crystal  space group  case  method  remark  D(E) averaged from about 0.2 eV below to about 0.2 eV above EF [states/eV per atom]
BaCaSb  P4/nmm, no. 129  -  LDA  -  1.489
BaCa4Zn  P4/mmm, no. 123  (110) facet, thickness t = 10.8 Å  r2SCAN  doubtful  1.212